[DFT-PBEsol] NiAl3 (Pnma), Si substituting for Ni, 1 in 8: DOS within ~0.4 eV of E_F = 0.278 states/eV per atom
[hybrid DFT (HSE06)] NiPt2HfSi4 (Pm, monoclinic), neutral vacancy on the hafnium sublattice (V_Hf), 32-atom host supercell: DOS within ~0.4 eV of E_F = 0.258 states/eV per atom
[DFT-PBEsol] In2ZnAg9 (P4/mmm, tetragonal): DOS within ~0.4 eV of E_F = 0.286 states/eV per atom
[rev-vdW-DF2] ZrSnS2Te2 (P-3m1), neutral Te-on-Sn antisite, 24-atom cell: DOS within ~0.4 eV of E_F = 0.476 states/eV per atom
[rev-vdW-DF2] Hf3TiSe4Te4 (P3m1): DOS within ~0.4 eV of E_F = 0.342 states/eV per atom
[DFT-PBEsol] L12 trinickel silicide, cadmium at the silicon position (Cd_Si), 1 of 8 replaced: DOS within ~0.4 eV of E_F = 0.811 states/eV per atom
[optB88-vdW] Cu2PtSc4Mg (R-3m, rhombohedral), neutral vacancy on the scandium sublattice (V_Sc) (8-fold site), 32-atom host supercell: DOS within ~0.4 eV of E_F = 0.838 states/eV per atom
[hybrid DFT (HSE06)] Rh5Mo3 (Amm2, orthorhombic), neutral vacancy on the rhodium sublattice (V_Rh) (site 3 of 3), 32-atom host supercell: DOS within ~0.4 eV of E_F = 0.609 states/eV per atom
[r2SCAN+rVV10] Ti8C4NO3 (R-3m, rhombohedral), silicon at the carbon position (Si_C) (site 1 of 2), x_Si = 25%: DOS within ~0.4 eV of E_F = 0.398 states/eV per atom
[HSE12s] Mo3HfSe2Te6 (P3m1, trigonal), bismuth at the tellurium position (Bi_Te) (site 5 of 6), 1 of 24 replaced: DOS within ~0.4 eV of E_F = 0.224 states/eV per atom
[hybrid DFT (HSE06)] InY2CaN (P4/mmm, tetragonal), hafnium at the calcium position (Hf_Ca), x_Hf = 16.7%: DOS within ~0.4 eV of E_F = 0.232 states/eV per atom
[DFT (r2SCAN)] MoV2Si (P42/mmc, tetragonal), neutral vacancy on the molybdenum sublattice (v_Mo), 32-atom host supercell (remark: doubtful: the average over energy may be far from the value at the Fermi level itself, and can even change the other way): DOS within ~0.4 eV of E_F = 0.737 states/eV per atom